Calculated properties

## Co2 Fe1(10-10) surface (P-3m1), 10.2 Å film
GGA-PBEsol results
magnetization M: 2.06 μ_B/atom

## CuFeSb (P4/nmm), (100) surface, 7.7 Å film
HSE results
magnetization M: 1.06 μ_B/atom

## BaMo2F8 (Immm), (010) surface, 4.2 Å film
r²SCAN results
remark: not the ground state
magnetization M: 0.55 μ_B/atom

## I8 Nb1 O2 Rb2 V1 (P-1)
SCAN+rVV10 results
magnetization M: 0.05 μ_B/atom

## Fe2 Ir1(001) surface (Cmcm), 8.0 Å film
r²SCAN results
remark: not the ground state
magnetization M: 2.07 μ_B/atom

## Fe1 Li1 O6 Ti2 (R3)
r²SCAN results
remark: not the ground state
magnetization M: 0.50 μ_B/atom

## Ca4FeO5 (I4/m), (100) surface, 3.7 Å film
GGA-PBEsol results
magnetization M: 0.40 μ_B/atom

## Eu1 Ge1 Li2 S4(100) surface (I-42m), 13.0 Å film
HISS results
magnetization M: 0.88 μ_B/atom

## Cu3 Mn1 Ni1 Pd4 (Fmm2)
GGA-PBEsol results
magnetization M: 0.51 μ_B/atom

## Co2 Ni1 Pt2 Rh2 (Pm)
BEEF-vdW results
magnetization M: 0.77 μ_B/atom

## Ba1 O5 Rh1 Sr2(010) surface (Immm), 5.9 Å film
r2SCAN+D3(BJ)-ATM results
magnetization M: 0.11 μ_B/atom

## Ca2CuF8 (C2/m)
GAM results
magnetization M: 0.09 μ_B/atom